compound; space group; theory; result
MgTiIr4Zn2; P4/mmm; r²SCAN; incompressibility 217 GPa
CrNi9Cu2; P4/mmm, no. 123; r²SCAN; "saturation magnetisation μ_0M_s 0.60 T; spin polarization at the Fermi level -41 %"